Formula & Case & Theory & Remark & Average relative change in lattice parameter for an unconstrained cell [%] & Dopant-induced linear strain normalized to dopant density [Å³] & Calculated strain-induced band-gap shift (dopant lattice strain only) [eV] \\
\hline
cubic SrTiO3 (Pm-3m) with Nb on 6.25% of the Ti sites (1.0×10²¹ cm⁻³) & periodic array of neutral dopants, at the undoped r2SCAN lattice & DFT-r2SCAN & not checked against measurements; forms that distort the whole host were lower & 0.221 & 2.10 & -0.015 \\